Computed values

## gaseous TiCpH, name: (cyclopentadienyl)hydridotitanium
ωB97M-V//ωB97X-D3(BJ) results
remark: a ground state's spin is unsure; more diffuse functions might bind the anion more
anion relaxation energy (E$_{relaxed}$ − E$_{neutral}$ geometry): -0.03 eV

## cleavage of CO$_{2}$* into CO* and O* on Ru(0001) with 9.8 CO per nm² preadsorbed, 1.02 nm² cell
RPBE//rev-vdW-DF2 results
remark: the barrier may be too high, as the path starts above the reactants' lowest state
reverse barrier referenced to the products adsorbed separately: 1.32 eV

## wurtzite AlN with In on 16.7% of the cation sites, stress-free, one quasi-random Al40In8N48 cell
DFT (PBEsol) results
remark: the same calculation in r2SCAN+rVV10 missed its lab check
kt²: 5.9 %

## fluorinated β-Ga2O3(010), with 11.6 F per nm², reaction Ga(OH)2* + F* + H2O(g) → Ga(OH)3* + HF(g) at a top Ga atom (originally bonded to 3 F and 2 O), 1.37 nm² cell
rev-vdW-DF2//r²SCAN+rVV10 results
remark: not checked against measurements; a state may be metastable; the surface is metastable, as it has a lower form
ΔE$_{uptake}$ of the ligand: 0.11 eV